crystal, symmetry, theory, result
Fr2LiPd3F12, R-3m, r2SCAN shifted to the HSE06 gap, index of refraction at 589 nm for light polarized perpendicular to the c-axis 2.27; refractive index along the c axis at 589 nm 1.81
Hf5ZrCo6, #71, r2SCAN, magnetic moment 0.49 Bohr magnetons per atom